crystal	method	remark	result
Mo(CO)2(NO)(a) → Mo(CO)(NO)(a) + CO(a) on the molybdenum (111) surface	harmonic transition-state theory on rev-vdW-DF2	this method missed its lab check on barriers; further bonds break past the saddle	base-10 logarithm of the forward reaction rate constant in s⁻¹ at 200 °C 12.2; base-10 logarithm of the forward reaction rate constant in s⁻¹ at 300 °C 12.4; base-10 logarithm of the forward reaction rate constant in s⁻¹ at 400 °C 12.4; 300 °C reverse rate constant per site at unit coverages, log10(k/s⁻¹) 11.2
elementary step CH3OH* + O* → CH3O* + OH* on Ru(0001)	harmonic transition-state theory on r2SCAN+rVV10//rev-vdW-DF2	the same calculation in rev-vdW-DF2 missed its lab check on barriers	log10 of the forward rate constant in s⁻¹ at 200 °C, per site at unit coverages 7.8; log10 of the forward rate constant in s⁻¹ at 300 °C, per site at unit coverages 8.6; log10 of the forward rate constant in s⁻¹ at 400 °C, per site at unit coverages 9.1; 300 °C reverse rate constant per site at unit coverages, log10(k/s⁻¹) 9.0
elementary step CH2C(O)CHC(CH2)O* + O* → CH2C(O)CHC(CH)O* + OH* on Rh(111)	harmonic transition-state theory on RPBE//rev-vdW-DF2	-	log10 of the forward rate constant in s⁻¹ at 200 °C, per site at unit coverages -4.1; log10 of the forward rate constant in s⁻¹ at 300 °C, per site at unit coverages -1.1; log10 of the forward rate constant in s⁻¹ at 400 °C, per site at unit coverages 1.1; 300 °C reverse rate constant per site at unit coverages, log10(k/s⁻¹) 3.2